DFT results

Formula & System & Method & Remark & Result \\
\hline
In-Ga-Zn oxide (amorphous, 1:2:1 metal atomic ratio) & O atom (of a hydroxyl; neighbours Zn at 1.99 Å (which has 4 O), Zn at 2.02 Å (4 O), Zn at 2.14 Å (4 O); H at 0.966 Å; 0.97 Å from the defect) at interstitial H (charge -1; as a hydroxyl; nearest metals Zn at 2.5 Å, Zn at 2.5 Å, Zn at 2.5 Å, Ga at 3.2 Å and Ga at 3.2 Å) & HSE06 on r2SCAN geometries & such values missed their lab check; a learned potential made the glass; metals trap two of the electrons, and in HSE06 such forms are almost never as stable as charge +1; includes a lasting rearrangement of the glass & oxygen-17 quadrupolar coupling C_Q -6.46 MHz; EFG asymmetry parameter η 0.22 \\
amorphous indium-zinc oxide (5:1 In:Zn) & O atom (bonded to 4 In at 2.12 to 2.23 Å), no defects, quench #1 & HSE06 on r2SCAN geometries & such values missed their lab check; a learned potential made the glass & oxygen-17 quadrupolar coupling C_Q 1.21 MHz \\
In-Ga-Zn oxide (amorphous, 2:1:1 metal atomic ratio) & O atom (bonded to 4 In; 3.07 Å from the defect) at interstitial H (charge -1; as H on metal; nearest metals Zn at 1.5 Å, Ga at 2.1 Å, In at 2.6 Å, In at 3.2 Å and Ga at 3.5 Å) & r²SCAN & such values missed their lab check; a learned potential made the glass; usually not the lowest form at this charge & oxygen-17 quadrupolar coupling C_Q 2.40 MHz; EFG asymmetry parameter η 0.89 \\
a-InGaZnO$_4$ at a low density of 5.53 g/cm³ & O atom (bonded to 2 Ga and 1 Zn at 1.83 to 2.02 Å), no defects, quench #8 & LAK on r2SCAN geometries & such values missed their lab check; a learned potential made the glass & oxygen-17 quadrupolar coupling C_Q 4.33 MHz \\
In-Ga-Zn oxide (amorphous, 1:3:2 metal atomic ratio) & O atom (bonded to 1 In and 2 Zn; 2.74 Å from the defect) at an O vacancy holding one H (charge -1; as H on metal; the missing O was bonded to 1 In and 2 Ga; nearest metals Ga at 1.5 Å, Ga at 1.7 Å, In at 2.7 Å, Zn at 3.1 Å and In at 3.5 Å) & HSE06 on r2SCAN geometries & such values missed their lab check; a learned potential made the glass; metals trap two of the electrons, and in HSE06 such forms are almost never as stable as charge +1 & oxygen-17 quadrupolar coupling C_Q 5.00 MHz \\
In-Ga-Zn oxide (amorphous, 1:1:2 metal atomic ratio) & O atom (bonded to 2 In and 2 Zn; 3.36 Å from the defect) at an O vacancy holding one H (charge -1; as H on metal; the missing O was bonded to 1 Ga and 2 Zn; nearest metals Ga at 1.8 Å, Zn at 2.0 Å, Zn at 2.6 Å, Zn at 3.2 Å and Zn at 3.7 Å) & LAK on r2SCAN geometries & such values missed their lab check; a learned potential made the glass; it may ionize in a larger cell; metals trap two of the electrons, and in HSE06 such forms are almost never as stable as charge +1; includes a lasting rearrangement of the glass & oxygen-17 quadrupolar coupling C_Q 2.39 MHz \\
In-Ga-Zn oxide (amorphous, 5:1:6 metal atomic ratio) & O atom (bonded to 2 In and 2 Zn at 2.05 to 2.26 Å), no defects, quench #3 & HSE06 on r2SCAN geometries & such values missed their lab check; a learned potential made the glass & oxygen-17 quadrupolar coupling C_Q -3.73 MHz \\
In-Ga-Zn oxide (amorphous, 10:1:1 metal atomic ratio) & O atom (bonded to 3 In; 3.84 Å from the defect) at interstitial H (charge -1; as a hydroxyl; nearest metals In at 2.5 Å, In at 2.6 Å, In at 2.8 Å, In at 2.8 Å and Zn at 3.4 Å) & r²SCAN & such values missed their lab check; a learned potential made the glass; it may ionize in a larger cell; metals trap two of the electrons, and in HSE06 such forms are almost never as stable as charge +1 & oxygen-17 quadrupolar coupling C_Q 4.70 MHz; EFG asymmetry parameter η 0.32 \\
In-Ga-Zn oxide (amorphous, 2:1:2 metal atomic ratio) & O atom (bonded to 2 In and 2 Zn; 2.77 Å from the defect) at interstitial H (charge -1; as H on metal; nearest metals Zn at 1.8 Å, In at 1.9 Å, Zn at 2.4 Å, In at 3.3 Å and Zn at 3.4 Å) & LAK on r2SCAN geometries & such values missed their lab check; a learned potential made the glass; usually not the lowest form at this charge & oxygen-17 quadrupolar coupling C_Q -1.89 MHz \\
amorphous form of Ga$_2$O$_3$ & O atom (bonded to 4 Ga at 1.97 to 2.24 Å), no defects, quench #2 & HSE06 on r2SCAN geometries & such values missed their lab check; a learned potential made the glass & oxygen-17 quadrupolar coupling C_Q 3.13 MHz \\
In-Ga-Zn oxide (amorphous, 2:1:3 metal atomic ratio) & O atom (bonded to 1 In, 1 Ga and 2 Zn at 1.84 to 2.19 Å) (the higher in coupling of 2 such), no defects, quench #2 & r2SCAN with semicore states & such values missed their lab check; a learned potential made the glass & oxygen-17 quadrupolar coupling C_Q 2.11 MHz \\
amorphous In-Zn oxide (In:Zn = 1:2) & O atom (bonded to 2 In and 2 Zn at 1.96 to 2.24 Å), defect-free, quenched sample 1 & r²SCAN & such values missed their lab check; a learned potential made the glass & oxygen-17 quadrupolar coupling C_Q 3.31 MHz; EFG asymmetry parameter η 0.12 \\
In-Ga-Zn oxide (amorphous, 5:1:3 metal atomic ratio) & O atom (of a hydroxyl; neighbours In at 2.21 Å (which has 6 O), In at 2.25 Å (5 O), In at 2.37 Å (6 O); H at 1.000 Å; 1.0 Å from the defect) at interstitial H (charge +1; as a hydroxyl; nearest metals Zn at 2.3 Å, In at 2.6 Å, In at 2.7 Å, In at 2.8 Å and In at 2.9 Å) & LAK on r2SCAN geometries & such values missed their lab check; a learned potential made the glass & oxygen-17 quadrupolar coupling C_Q -4.28 MHz; EFG asymmetry parameter η 0.25 \\
amorphous indium-zinc oxide (1:1 In:Zn) & O atom (bonded to 2 In and 2 Zn; 3.56 Å from the defect) at an O vacancy holding one H (charge +1; as H on metal; the missing O was bonded to 1 In and 3 Zn; nearest metals Zn at 1.7 Å, In at 2.2 Å, Zn at 2.4 Å, Zn at 2.5 Å and In at 3.3 Å) & HSE06 on r2SCAN geometries & such values missed their lab check; a learned potential made the glass & oxygen-17 quadrupolar coupling C_Q 2.75 MHz \\
amorphous indium-gallium oxide (3:1 In:Ga) & O atom (bonded to 2 In and 1 Ga; to 2 In and 2 Ga without the defect; 3.25 Å from the defect) at an O vacancy holding two H (charge +2; as one H on metal and a hydroxyl; the missing O was bonded to 1 In and 2 Ga; nearest metals Ga at 1.7 Å, Ga at 2.2 Å, In at 2.4 Å, In at 3.2 Å and Ga at 3.4 Å) & HSE06 on r2SCAN geometries & such values missed their lab check; a learned potential made the glass; includes a lasting rearrangement of the glass & oxygen-17 quadrupolar coupling C_Q 4.72 MHz \\
In-Ga-Zn oxide (amorphous, 3:2:1 metal atomic ratio) & O atom (bonded to 1 In, 1 Ga and 1 Zn at 1.85 to 2.16 Å) (the lower in coupling of 2 such), no defects, quench #1 & r²SCAN & such values missed their lab check; a learned potential made the glass & oxygen-17 quadrupolar coupling C_Q 5.56 MHz; EFG asymmetry parameter η 0.41 \\